Relaxed structures from a DFT study of Ru(CH2CHCHCH2)(PhEt) adsorbed on Ru(10-15) precovered with 1.2 PhEt per nm²

They can include metastable forms and reference structures, such as a clean host or a free molecule. Learned potentials proposed many of the starting structures, and made any amorphous part.

A slab (C28H36Ru101), relaxed in rev-vdW-DF2 with the first 50 atoms held:
165
Lattice="14.2115 0 0 -6.4626 11.9131 0 0 0 25" pbc="T T F"
Ru 7.378 0.919 6
Ru 6.086 3.301 6
Ru 4.793 5.684 6
Ru 3.501 8.067 6
Ru 2.208 10.449 6
Ru 0.273 0.148 6.134
Ru -1.02 2.53 6.134
Ru -2.312 4.913 6.134
Ru -3.605 7.296 6.134
Ru -4.897 9.678 6.134
Ru 4.793 1.058 6.803
Ru 3.501 3.441 6.803
Ru 2.208 5.824 6.803
Ru 0.916 8.206 6.803
Ru -0.377 10.589 6.803
Ru 11.899 0.287 6.937
Ru 10.607 2.67 6.937
Ru 9.314 5.053 6.937
Ru 8.022 7.435 6.937
Ru 6.729 9.818 6.937
Ru 2.208 1.198 7.607
Ru 0.916 3.581 7.607
Ru -0.377 5.963 7.607
Ru -1.669 8.346 7.607
Ru -2.962 10.729 7.607
Ru 9.314 0.427 7.741
Ru 8.022 2.81 7.741
Ru 6.729 5.192 7.741
Ru 5.437 7.575 7.741
Ru 4.144 9.957 7.741
Ru -0.377 1.338 8.411
Ru -1.669 3.72 8.411
Ru -2.962 6.103 8.411
Ru -4.254 8.485 8.411
Ru -5.547 10.868 8.411
Ru 6.729 0.567 8.544
Ru 5.437 2.949 8.544
Ru 4.144 5.332 8.544
Ru 2.852 7.714 8.544
Ru 1.559 10.097 8.544
Ru 11.25 1.477 9.214
Ru 9.957 3.86 9.214
Ru 8.665 6.242 9.214
Ru 7.372 8.625 9.214
Ru 6.08 11.008 9.214
Ru 4.144 0.706 9.348
Ru 2.852 3.089 9.348
Ru 1.559 5.471 9.348
Ru 0.267 7.854 9.348
Ru -1.026 10.237 9.348
Ru 8.672 1.618 10.016
Ru 7.371 4.002 10.015
Ru 6.083 6.393 10.007
Ru 4.785 8.769 10.014
Ru 3.5 11.151 10.024
Ru 1.563 0.851 10.123
Ru 0.282 3.228 10.131
Ru -1.017 5.618 10.128
Ru -2.312 7.992 10.139
Ru -3.601 10.382 10.125
Ru 6.08 1.753 10.774
Ru 4.79 4.136 10.773
Ru 3.484 6.529 10.788
Ru 2.198 8.902 10.783
Ru 0.91 11.274 10.792
Ru 10.598 5.738 10.937
Ru 13.181 0.975 10.969
Ru 11.88 3.375 10.958
Ru 9.303 8.124 10.978
Ru 8.025 10.511 10.951
Ru 3.472 1.891 11.642
Ru 2.171 4.267 11.637
Ru -0.415 9.02 11.613
Ru 10.575 1.108 11.716
Ru 9.315 3.474 11.715
Ru 7.985 5.936 11.704
Ru 0.895 6.656 11.667
Ru 6.698 8.27 11.7
Ru 5.401 10.644 11.717
Ru -1.689 11.408 11.658
Ru 0.865 2.03 12.345
Ru -0.372 4.402 12.33
Ru -1.724 6.782 12.338
Ru -2.983 9.167 12.331
Ru -4.255 11.579 12.321
Ru 7.97 1.221 12.468
Ru 6.71 3.597 12.519
Ru 5.403 6.027 12.458
Ru 4.083 8.4 12.472
Ru 2.828 10.784 12.458
Ru 12.569 2.212 13.105
Ru 9.93 6.882 13.116
Ru 5.476 1.437 13.2
Ru 11.278 4.536 13.18
Ru 8.736 9.336 13.176
Ru 7.423 11.732 13.158
Ru 4.224 3.779 13.271
Ru 2.877 6.148 13.268
Ru 1.572 8.569 13.326
Ru 0.264 10.974 13.33
Ru 8.582 4.708 13.938
H 6.204 6.298 14.23
H 5.983 8.915 14.676
H 3.107 0.269 14.841
H 9.26 1.97 14.824
C 6.601 5.351 14.75
H -1.706 9.014 14.831
C 11.102 3.163 14.881
C 6.838 9.566 14.878
H 11.729 2.228 15.007
C 5.487 4.383 15.037
C -0.696 9.381 15.036
C 6.604 10.973 15.031
C 9.652 2.966 15.052
H 5.585 11.334 15.133
H 3.54 11.627 15.099
C 0.37 8.417 15.171
C 8.091 8.978 15.201
C 11.671 4.412 15.332
C 4.138 4.786 15.296
C 3.606 6.142 15.278
H 0.117 7.366 15.328
C -5 9.868 15.332
H 1.705 2.244 15.392
C -0.527 10.743 15.367
C -5.203 11.285 15.433
C 7.702 11.825 15.386
H 5.799 3.451 15.526
H -1.473 4.494 15.547
H -2 7.022 15.545
H 4.316 6.953 15.49
H 8.161 7.918 15.455
C 1.681 8.907 15.502
C 1.906 10.313 15.518
C 0.816 11.235 15.482
H -4.029 9.482 15.648
H -1.383 11.381 15.58
C 2.457 0.229 15.745
H -0.229 0.924 15.745
C 10.787 5.453 15.748
H 6.926 5.831 15.7
H 4.004 10.01 15.652
H 7.458 0.359 15.769
H 3.495 4.032 15.765
C 3.285 10.826 15.82
C 8.893 3.838 15.883
H 2.678 6.24 15.863
H 2.446 8.26 15.926
C 9.421 5.161 16.037
H -3.582 7.556 16.13
C 2.167 1.652 16.2
C -2.831 6.754 16.212
H 7.981 3.52 16.392
H 3.109 2.144 16.481
H -3.412 11.612 16.512
H 8.851 5.91 16.595
H 1.504 1.674 17.079
C 3.42 11.362 17.253
H 9.223 0.313 17.423
H 4.455 11.684 17.445
C -2.328 6.674 17.662
H -1.562 5.892 17.77
H -1.88 7.632 17.965
H 3.161 10.586 17.989
H -3.15 6.442 18.356

A slab (C28H36Ru101), relaxed in rev-vdW-DF2 with the first 50 atoms held:
165
Lattice="14.2115 0 0 -6.4626 11.9131 0 0 0 25" pbc="T T F"
Ru 7.378 0.919 6
Ru 6.086 3.301 6
Ru 4.793 5.684 6
Ru 3.501 8.067 6
Ru 2.208 10.449 6
Ru 0.273 0.148 6.134
Ru -1.02 2.53 6.134
Ru -2.312 4.913 6.134
Ru -3.605 7.296 6.134
Ru -4.897 9.678 6.134
Ru 4.793 1.058 6.803
Ru 3.501 3.441 6.803
Ru 2.208 5.824 6.803
Ru 0.916 8.206 6.803
Ru -0.377 10.589 6.803
Ru 11.899 0.287 6.937
Ru 10.607 2.67 6.937
Ru 9.314 5.053 6.937
Ru 8.022 7.435 6.937
Ru 6.729 9.818 6.937
Ru 2.208 1.198 7.607
Ru 0.916 3.581 7.607
Ru -0.377 5.963 7.607
Ru -1.669 8.346 7.607
Ru -2.962 10.729 7.607
Ru 9.314 0.427 7.741
Ru 8.022 2.81 7.741
Ru 6.729 5.192 7.741
Ru 5.437 7.575 7.741
Ru 4.144 9.957 7.741
Ru -0.377 1.338 8.411
Ru -1.669 3.72 8.411
Ru -2.962 6.103 8.411
Ru -4.254 8.485 8.411
Ru -5.547 10.868 8.411
Ru 6.729 0.567 8.544
Ru 5.437 2.949 8.544
Ru 4.144 5.332 8.544
Ru 2.852 7.714 8.544
Ru 1.559 10.097 8.544
Ru 11.25 1.477 9.214
Ru 9.957 3.86 9.214
Ru 8.665 6.242 9.214
Ru 7.372 8.625 9.214
Ru 6.08 11.008 9.214
Ru 4.144 0.706 9.348
Ru 2.852 3.089 9.348
Ru 1.559 5.471 9.348
Ru 0.267 7.854 9.348
Ru -1.026 10.237 9.348
Ru 8.668 1.617 10.021
Ru 7.372 3.998 10.007
Ru 6.087 6.376 10.018
Ru 4.788 8.762 10.011
Ru 3.488 11.149 10.007
Ru 1.572 0.847 10.123
Ru 0.281 3.245 10.126
Ru -1.013 5.615 10.115
Ru -2.297 7.992 10.129
Ru -3.609 10.379 10.13
Ru 6.085 1.756 10.777
Ru 4.789 4.137 10.787
Ru 3.51 6.531 10.757
Ru 2.215 8.907 10.788
Ru 0.906 11.284 10.772
Ru 13.18 0.978 10.921
Ru 10.604 5.75 10.95
Ru 8.015 10.514 10.914
Ru 11.878 3.378 10.951
Ru 9.312 8.123 10.96
Ru 2.191 4.27 11.634
Ru 0.899 6.657 11.645
Ru -0.407 9.031 11.632
Ru -1.731 11.427 11.619
Ru 10.588 1.115 11.712
Ru 3.477 1.878 11.663
Ru 9.29 3.492 11.71
Ru 7.999 5.875 11.701
Ru 6.747 8.201 11.727
Ru 5.378 10.682 11.748
Ru 0.867 2.076 12.321
Ru -0.401 4.391 12.323
Ru -1.662 6.803 12.321
Ru -2.95 9.151 12.326
Ru -4.312 11.572 12.399
Ru 7.981 1.229 12.532
Ru 6.685 3.626 12.452
Ru 5.392 6.033 12.53
Ru 4.097 8.398 12.529
Ru 2.823 10.774 12.464
Ru 12.587 2.204 13.065
Ru 8.685 9.326 13.144
Ru 7.323 11.758 13.111
Ru 4.159 3.787 13.234
Ru 11.319 4.559 13.18
Ru 10.033 6.96 13.162
Ru 1.595 8.548 13.221
Ru 5.419 1.463 13.307
Ru 2.804 6.17 13.27
Ru 0.237 10.837 13.276
Ru 6.2 9.409 13.831
C -4.428 11.678 14.618
C 8.047 1.564 14.735
H 8.525 4.31 14.694
C 8.449 0.192 14.795
H 2.976 0.285 14.828
H 8.828 2.316 14.821
C 5.613 6.42 14.75
H 3.064 11.888 14.799
C 0.806 0.516 14.87
C 9.462 4.834 14.893
C 4.425 5.601 14.921
H 6.554 5.867 14.856
C -4.485 10.251 14.928
H 0.9 1.606 14.974
C 6.685 1.922 15.124
H 4.648 4.501 15.09
C 9.398 6.254 15.1
H 2.357 9.306 15.126
H -3.525 9.757 15.099
C 10.633 4.08 15.186
H -0.212 6.432 15.154
C 5.663 7.829 15.216
H -1.098 7.959 15.232
C 1.086 11.06 15.234
H 12.647 1.727 15.306
C -2.344 6.215 15.335
C -3.574 6.949 15.31
C 7.342 11.82 15.323
C 5.744 0.892 15.414
H 10.578 3.012 15.4
C -2.347 4.794 15.352
C 3.143 6.076 15.377
H 8.438 6.705 15.357
C 8.531 9.631 15.398
C -0.305 11.416 15.372
H 6.504 2.936 15.49
H -1.435 4.269 15.641
C -1.06 6.937 15.649
C 7.291 10.378 15.568
H -3.561 7.958 15.721
H 4.723 8.167 15.682
H 11.746 0.283 15.812
H 2.461 5.32 15.784
H -0.986 10.672 15.798
C 12.724 0.785 15.911
H 4.819 1.144 15.941
H 3.097 7.041 15.89
H 6.483 7.943 15.947
H 8.603 8.667 15.904
C 1.647 9.803 15.851
H 0.822 9.1 16.041
H 6.621 10.056 16.378
H 3.311 10.691 16.959
C 2.437 10.047 17.144
C -0.826 6.984 17.169
C 12.986 1.173 17.371
H 0.13 7.475 17.403
H -0.274 1.718 17.466
H -0.794 5.969 17.593
H 2.802 9.099 17.567
H -1.63 7.537 17.68
H 12.181 1.815 17.761
H 1.804 10.541 17.897
H 13.046 0.277 18.007

A slab (C28H36Ru101), relaxed in rev-vdW-DF2 with the first 50 atoms held:
165
Lattice="14.2115 0 0 -6.4626 11.9131 0 0 0 25" pbc="T T F"
Ru 7.378 0.919 6
Ru 6.086 3.301 6
Ru 4.793 5.684 6
Ru 3.501 8.067 6
Ru 2.208 10.449 6
Ru 0.273 0.148 6.134
Ru -1.02 2.53 6.134
Ru -2.312 4.913 6.134
Ru -3.605 7.296 6.134
Ru -4.897 9.678 6.134
Ru 4.793 1.058 6.803
Ru 3.501 3.441 6.803
Ru 2.208 5.824 6.803
Ru 0.916 8.206 6.803
Ru -0.377 10.589 6.803
Ru 11.899 0.287 6.937
Ru 10.607 2.67 6.937
Ru 9.314 5.053 6.937
Ru 8.022 7.435 6.937
Ru 6.729 9.818 6.937
Ru 2.208 1.198 7.607
Ru 0.916 3.581 7.607
Ru -0.377 5.963 7.607
Ru -1.669 8.346 7.607
Ru -2.962 10.729 7.607
Ru 9.314 0.427 7.741
Ru 8.022 2.81 7.741
Ru 6.729 5.192 7.741
Ru 5.437 7.575 7.741
Ru 4.144 9.957 7.741
Ru -0.377 1.338 8.411
Ru -1.669 3.72 8.411
Ru -2.962 6.103 8.411
Ru -4.254 8.485 8.411
Ru -5.547 10.868 8.411
Ru 6.729 0.567 8.544
Ru 5.437 2.949 8.544
Ru 4.144 5.332 8.544
Ru 2.852 7.714 8.544
Ru 1.559 10.097 8.544
Ru 11.25 1.477 9.214
Ru 9.957 3.86 9.214
Ru 8.665 6.242 9.214
Ru 7.372 8.625 9.214
Ru 6.08 11.008 9.214
Ru 4.144 0.706 9.348
Ru 2.852 3.089 9.348
Ru 1.559 5.471 9.348
Ru 0.267 7.854 9.348
Ru -1.026 10.237 9.348
Ru 8.672 1.617 10.029
Ru 7.369 4.001 10.02
Ru 6.083 6.397 10.005
Ru 4.783 8.768 10.003
Ru 3.5 11.153 10.011
Ru 1.569 0.855 10.129
Ru 0.284 3.231 10.128
Ru -1.023 5.619 10.126
Ru -2.312 7.997 10.139
Ru -3.605 10.38 10.135
Ru 6.072 1.756 10.788
Ru 4.78 4.12 10.772
Ru 3.486 6.526 10.785
Ru 2.204 8.907 10.778
Ru 0.91 11.281 10.784
Ru 11.881 3.375 10.948
Ru 10.589 5.755 10.935
Ru 8.016 10.516 10.942
Ru 13.181 0.977 10.963
Ru 9.302 8.123 10.993
Ru 2.174 4.257 11.631
Ru -1.706 11.405 11.621
Ru 10.581 1.112 11.723
Ru 3.484 1.886 11.658
Ru 9.309 3.466 11.711
Ru 7.98 5.953 11.685
Ru 0.894 6.642 11.653
Ru 6.706 8.278 11.694
Ru -0.415 9.026 11.652
Ru 5.399 10.646 11.712
Ru 0.871 2.045 12.334
Ru -0.366 4.401 12.319
Ru -1.712 6.794 12.333
Ru -2.975 9.178 12.335
Ru -4.278 11.557 12.329
Ru 5.407 6.025 12.447
Ru 7.991 1.224 12.467
Ru 6.699 3.617 12.525
Ru 4.076 8.407 12.455
Ru 2.827 10.765 12.459
Ru 12.576 2.224 13.086
Ru 11.284 4.548 13.137
Ru 9.909 6.844 13.185
Ru 1.608 8.564 13.208
Ru 8.705 9.355 13.199
Ru 7.398 11.754 13.168
Ru 5.477 1.378 13.328
Ru 4.222 3.807 13.273
Ru 2.858 6.181 13.266
Ru 0.325 10.924 13.32
Ru 8.509 4.709 13.925
H 6.167 6.4 14.15
H 5.178 10.579 14.645
C 6.518 5.442 14.694
H 6.345 8.398 14.739
C 6.947 9.306 14.805
C 6.264 10.581 14.77
C 5.364 4.534 15.018
H -2.86 11.714 15.01
H 2.129 1.33 15.058
C 11.181 3.607 15.096
C -0.964 10.643 15.123
C -1.784 11.838 15.085
C -2.434 4.909 15.212
H -1.688 7.48 15.176
H -1.462 9.674 15.169
C 7.45 0.124 15.269
C 6.616 1.325 15.326
H 0.044 2.688 15.302
H 11.821 2.719 15.267
C 4.021 5.005 15.264
C 3.562 6.384 15.268
C 8.279 9.249 15.298
C -5.19 10.466 15.26
C -5.877 11.764 15.3
C 6.908 11.751 15.279
H 8.529 0.246 15.411
C 9.749 3.452 15.359
H -1.361 5.012 15.393
C -3.284 6.07 15.393
H 4.321 7.162 15.415
C 5.205 1.183 15.476
H 9.373 2.43 15.451
C 0.425 10.737 15.468
H 12.786 0.681 15.645
H 7.104 2.269 15.569
H 5.645 3.661 15.611
H 6.87 5.961 15.613
H -3.238 8.225 15.566
H -4.157 10.438 15.613
H 3.352 4.278 15.748
H 2.236 9.617 15.713
C 1.375 1.042 15.816
C 9.561 5.845 15.781
C -2.596 7.359 15.796
H 8.687 8.352 15.752
H 0.744 8.643 15.777
H 4.567 1.964 15.89
H 2.658 6.567 15.867
C 9.033 4.523 15.977
C 1.196 9.605 16.093
C 0.568 2.282 16.186
H 9.01 6.673 16.23
H 1.239 3.075 16.551
H 8.181 4.359 16.64
H 1.946 0.705 16.703
H -0.17 2.079 16.977
C -2.224 7.362 17.286
H -1.546 6.529 17.527
H -1.72 8.302 17.558
C 1.218 9.681 17.628
H -3.119 7.262 17.918
H 0.196 9.675 18.037
H 1.711 10.606 17.962
H 1.764 8.827 18.054
